Computed values

1. Sc6Rh5Ir intermetallic [Cmmm]: r²SCAN nearest neighbours (Sc–Ir) 2.78 Å, nearest neighbours (Sc–Rh) 2.78 Å